DFT results

LDA gives the (110) surface of B4CO4 (space group I-4) (12.1 Å film) an electron affinity of 3.3 eV.

HSE06 predicts that BiS₄SbSc₂ (space group C2) has an energy of formation of -1.3 eV/atom.

r2SCAN predicts that a (100) film of potassium manganese fluoride (about 9 Å thick, with H for the outermost F) has an electron affinity of 1.8 eV.

r2SCAN+D3(BJ)-ATM+SOC predicts that the (100) surface of MgLaPdSi2 (space group I-4m2) (6.3 Å film) (remark: doubtful: it includes the strain energy of another functional's geometry) has a surface energy of 1.7 J/m2.

PBEsol gives a bismuth dopant on a ruthenium site in pyrite-type ruthenium dioxide (12.5% Bi) a density of states within about 0.4 eV of the Fermi level of 0.579 states/eV per atom.

r2SCAN gives Pt3Pd2Zn4 (space group P-3m1) an energy of formation of -0.5 eV/atom.

WC predicts that CsRbHgTe (space group P4222) (remark: doubtful: it includes the strain energy of another functional's geometry) has an energy of formation of -0.7 eV/atom.

HSE06 gives a germanium dopant on a bismuth site in AlBiF₆ (space group R3̄) (1 in 4) a substitution energy of 2.3 eV.

r2SCAN predicts that N₂NbY (space group Pnma) has a computed band gap of 0.0 eV.

PBEsol+SOC predicts that the (110) surface plane of Fe₄GaTi₃ (space group P4/mmm) (4.1 Å film) (remark: doubtful) has a density of states within about 0.2 eV of the Fermi level of 1.182 states/eV per atom, a largest spin moment on one atom of 1.561 μB and a largest orbital moment on one atom, in size of 0.053 μB.

HSE06 predicts that a gallium dopant on a cadmium site (site 2 of 2) in Cd₂MgTe₃ (space group Cc) (1 in 12) has a computed widest gap near the Fermi level of 1.595 eV and a computed gap between filled and empty levels of 0.000 eV.

r2SCAN gives S substituting for Se (site 1 of 3) in La8Ge3Se5 (space group R-3m) (1 in 10) a density of states within about 0.4 eV of the Fermi level of 0.286 states/eV per atom.